Formula	Space group	Case	Theory	Remark	Surface energy [J/m²]
RbScTe2	P63/mmc	(11-20) facet, 8.5 Å thick film	hybrid DFT (HSE06)	-	0.32
CaIrGaAl	C2/m	(001) facet, 14.2 Å thick film	DFT (r2SCAN)	-	1.09
V3Mo	Cmcm	(001) surface, 6.4 Å film	PET-OMat-S (machine-learned potential)	-	2.49
VWPd4	P4/mmm	(110) facet, 5.8 Å thick film	hybrid DFT (HSE06)	doubtful: it includes the strain energy of another functional's geometry	2.02
KTlCl2	R3m	(11-20) facet, 6.5 Å thick film	mBEEF	doubtful: it includes the strain energy of another functional's geometry	0.21
VMoMnFeAl	R3m	(11-20) facet, 6.1 Å thick film	DFT (LDA)	doubtful: it includes the strain energy of another functional's geometry	3.12
LaAgZn2	Fm-3m	(110) facet, 9.7 Å thick film	DFT (r2SCAN)	-	0.90
La3Rh4Ga2	C2/m	(010) facet, 4.2 Å thick film	DFT (r2SCAN)	-	1.12
TaRu5Si4	P4/mmm	(110) facet, 6.2 Å thick film	DFT (r2SCAN)	-	2.08
SrCaO2	P4/mmm	(110) surface, 22.3 Å film	PET-MAD-S 1.6 (machine-learned potential)	-	0.61
Rh3Sn	P63/mmc	(10-10) facet, 14.5 Å thick film	hybrid DFT (HSE06)	doubtful: it includes the strain energy of another functional's geometry	1.51
KNa2P	Pmmn	(100) facet, 19.6 Å thick film	DFT (PBEsol)	-	0.47